| formula | space group | case | method | result | measured |
|---|---|---|---|---|---|
| M-type LuTaO4 | C2/c | - | r2SCAN meta-GGA | crystallographic density D$_x$ 9.82 g cm⁻³; decomposition energy (negative if stable) -60 meV atom⁻¹; cohesive energy (E$_{coh}$) 7.46 eV per atom | LuTaO4 (phase not stated): density 9.75 g/cm³ |
| Ag$_7$CuCr$_8$Zr$_8$S$_{32}$ | Fmm2, orthorhombic | - | r2SCAN meta-GGA | crystallographic density D$_x$ 4.35 g cm⁻³; decomposition energy (negative if stable) 7 meV atom⁻¹; cohesive energy (E$_{coh}$) 4.62 eV per atom | - |
| Hf$_3$V$_2$Ge$_3$ | P6$_3$/mcm, hexagonal | - | r²SCAN+rVV10 | crystallographic density D$_x$ 10.62 g cm⁻³; decomposition energy (negative if stable) 6 meV atom⁻¹; cohesive energy (E$_{coh}$) 5.99 eV per atom; density of states at the Fermi level 0.38 per eV per atom | - |
| ZnBe$_2$S$_3$ | Fdd2, orthorhombic | - | r2SCAN meta-GGA | crystallographic density D$_x$ 3.11 g cm⁻³; decomposition energy (negative if stable) 19 meV atom⁻¹; cohesive energy (E$_{coh}$) 4.11 eV per atom | - |
| In$_5$Bi$_2$ | C2/m, monoclinic | - | r2SCAN meta-GGA | crystallographic density D$_x$ 7.95 g cm⁻³; decomposition energy (negative if stable) 93 meV atom⁻¹; cohesive energy (E$_{coh}$) 2.32 eV per atom; density of states at the Fermi level 0.44 per eV per atom | - |
| CuAu-type copper gallium diselenide | - | - | r²SCAN+rVV10 | crystallographic density D$_x$ 5.62 g cm⁻³; decomposition energy (negative if stable) 11 meV atom⁻¹; cohesive energy (E$_{coh}$) 3.69 eV per atom | CuGaSe2 (I-42d): cohesive energy 3.456 eV per atom (heat of atomization); CuGaSe2 (chalcopyrite, I-42d): density 5.56 g/cm³ |
| WC-type chromium monocarbide | - | - | r2SCAN meta-GGA | crystallographic density D$_x$ 6.49 g cm⁻³; decomposition energy (negative if stable) 89 meV atom⁻¹; cohesive energy (E$_{coh}$) 5.47 eV per atom; density of states at the Fermi level 0.30 per eV per atom | - |
| Y3MgN | Pm-3m | - | r2SCAN meta-GGA | crystallographic density D$_x$ 4.36 g cm⁻³; decomposition energy (negative if stable) 2 meV atom⁻¹; cohesive energy (E$_{coh}$) 4.60 eV per atom; density of states at the Fermi level 0.78 per eV per atom | - |
| HfMnFe4 | F-43m | - | r2SCAN meta-GGA | crystallographic density D$_x$ 9.48 g cm⁻³; decomposition energy (negative if stable) 0 meV atom⁻¹; cohesive energy (E$_{coh}$) 4.86 eV per atom; density of states at the Fermi level 0.57 per eV per atom | - |
| TiSi2O6 | C2 | - | r2SCAN meta-GGA | crystallographic density D$_x$ 2.58 g cm⁻³; decomposition energy (negative if stable) 53 meV atom⁻¹; cohesive energy (E$_{coh}$) 6.52 eV per atom | - |
| Cs$_2$Al$_2$O$_3$(O$_2$) | Cm, monoclinic | - | r²SCAN+rVV10 | crystallographic density D$_x$ 4.36 g cm⁻³; cohesive energy (E$_{coh}$) 5.04 eV per atom | - |
| ordered Mg$_{0.2}$Zn$_{0.8}$S | Cmc2$_1$, orthorhombic | - | r2SCAN meta-GGA | crystallographic density D$_x$ 3.67 g cm⁻³; decomposition energy (negative if stable) 12 meV atom⁻¹; cohesive energy (E$_{coh}$) 3.33 eV per atom | - |
| KNdCdTe3 | Cmcm | - | HSE06+D3 | crystallographic density D$_x$ 5.71 g cm⁻³; decomposition energy (negative if stable) 12 meV atom⁻¹ | - |
| Bi$_2$Sb$_2$Te$_3$ | R$\bar{3}$m, rhombohedral | - | r²SCAN+rVV10 | crystallographic density D$_x$ 7.42 g cm⁻³; decomposition energy (negative if stable) 95 meV atom⁻¹; cohesive energy (E$_{coh}$) 2.70 eV per atom; density of states at the Fermi level 0.04 per eV per atom | - |
| Sr$_9$Pb$_3$O$_2$ | P$\bar{3}$m1, trigonal | - | r2SCAN meta-GGA | crystallographic density D$_x$ 5.51 g cm⁻³; decomposition energy (negative if stable) 46 meV atom⁻¹; cohesive energy (E$_{coh}$) 3.46 eV per atom | - |
| TiNiSi-type MnNiSi | - | - | r2SCAN meta-GGA | crystallographic density D$_x$ 6.56 g cm⁻³; decomposition energy (negative if stable) -70 meV atom⁻¹; cohesive energy (E$_{coh}$) 4.71 eV per atom; density of states at the Fermi level 0.24 per eV per atom | - |
| Pb$_8$Zr$_5$Ti$_3$O$_{24}$ | I4mm, tetragonal | no spin | r²SCANh | crystallographic density D$_x$ 7.94 g cm⁻³ | - |
| KIrS2 | R-3m | - | r2SCAN meta-GGA | crystallographic density D$_x$ 6.14 g cm⁻³; decomposition energy (negative if stable) -48 meV atom⁻¹; cohesive energy (E$_{coh}$) 4.35 eV per atom | - |
| TaAl | Cmmm | - | r2SCAN meta-GGA | crystallographic density D$_x$ 10.43 g cm⁻³; decomposition energy (negative if stable) 51 meV atom⁻¹; cohesive energy (E$_{coh}$) 6.05 eV per atom; density of states at the Fermi level 0.33 per eV per atom | - |
| Sc$_{11}$Pt$_4$Al$_9$ | Cmmm, orthorhombic | - | r2SCAN meta-GGA | crystallographic density D$_x$ 5.53 g cm⁻³; decomposition energy (negative if stable) 5 meV atom⁻¹; cohesive energy (E$_{coh}$) 4.97 eV per atom; density of states at the Fermi level 0.43 per eV per atom | - |
| Ni$_7$Zn$_2$Ga$_3$ | Fmmm, orthorhombic | - | r2SCAN meta-GGA | crystallographic density D$_x$ 9.03 g cm⁻³; decomposition energy (negative if stable) 17 meV atom⁻¹; cohesive energy (E$_{coh}$) 3.98 eV per atom; density of states at the Fermi level 0.42 per eV per atom | - |
| α-chromia | - | - | r2SCAN meta-GGA | crystallographic density D$_x$ 5.24 g cm⁻³; cohesive energy (E$_{coh}$) 5.53 eV per atom | density 5.22 g/cm³ (eskolaite), cohesive energy 5.5294 eV per atom (hexagonal, 0 K) |
| NiAs-type CuSn | P63/mmc | - | r²SCAN+rVV10 | crystallographic density D$_x$ 8.26 g cm⁻³; decomposition energy (negative if stable) -10 meV atom⁻¹; cohesive energy (E$_{coh}$) 3.82 eV per atom; density of states at the Fermi level 0.31 per eV per atom | - |
| MgV$_4$O$_{10}$ | P$\bar{1}$, triclinic | - | r²SCAN+U | crystallographic density D$_x$ 3.40 g cm⁻³; decomposition energy (negative if stable) 52 meV atom⁻¹ | - |
| Au$_2$Sn$_3$ | P6$_3$/mmc, hexagonal | - | r²SCAN+rVV10 | crystallographic density D$_x$ 10.41 g cm⁻³; decomposition energy (negative if stable) 32 meV atom⁻¹; cohesive energy (E$_{coh}$) 3.70 eV per atom; density of states at the Fermi level 0.39 per eV per atom | - |
| Zr$_3$AlC | Cmcm, orthorhombic | - | DFT (PBEsol) | crystallographic density D$_x$ 5.87 g cm⁻³; decomposition energy (negative if stable) 9 meV atom⁻¹; density of states at the Fermi level 0.89 per eV per atom | - |
| Tl$_2$Se$_2$S | Cmc2$_1$, orthorhombic | - | r²SCAN+rVV10 | crystallographic density D$_x$ 7.03 g cm⁻³; cohesive energy (E$_{coh}$) 2.88 eV per atom | - |
| Mg$_2$SnGeN$_4$ | Pmn2$_1$, orthorhombic | - | r²SCAN+rVV10 | crystallographic density D$_x$ 4.85 g cm⁻³; decomposition energy (negative if stable) 18 meV atom⁻¹; cohesive energy (E$_{coh}$) 4.44 eV per atom | - |
| ordered ScSe$_{0.75}$S$_{0.25}$ | Cmmm, orthorhombic | - | r2SCAN meta-GGA | crystallographic density D$_x$ 4.72 g cm⁻³; decomposition energy (negative if stable) 36 meV atom⁻¹; cohesive energy (E$_{coh}$) 5.21 eV per atom; density of states at the Fermi level 0.50 per eV per atom | - |
| GaAl2Te3 | C2/m | - | r²SCAN+rVV10 | crystallographic density D$_x$ 4.50 g cm⁻³; decomposition energy (negative if stable) 0 meV atom⁻¹; cohesive energy (E$_{coh}$) 3.45 eV per atom | - |
| AgB$_{26}$N$_{27}$ | Cm, monoclinic | - | r²SCAN+rVV10 | crystallographic density D$_x$ 2.53 g cm⁻³; decomposition energy (negative if stable) 121 meV atom⁻¹; cohesive energy (E$_{coh}$) 6.73 eV per atom | - |
| TiTa$_4$S$_{10}$ | P$\bar{1}$, triclinic | - | r2SCAN meta-GGA | crystallographic density D$_x$ 5.90 g cm⁻³; decomposition energy (negative if stable) 12 meV atom⁻¹; cohesive energy (E$_{coh}$) 5.65 eV per atom; density of states at the Fermi level 0.45 per eV per atom | - |